First-principles data

## NiRh2Se4 (C2/m)
r2SCAN results
abs. cross section per particle volume (small sphere in water, 400–700 nm): 17 μm²/μm³
abs. cross section per particle volume (small sphere in water, 700–1350 nm): 5.0 μm²/μm³

## BaRhPdSn2 (P4/nmm)
r2SCAN results
abs. cross section per particle volume (small sphere in water, 400–700 nm): 29 μm²/μm³
abs. cross section per particle volume (small sphere in water, 700–1350 nm): 5.2 μm²/μm³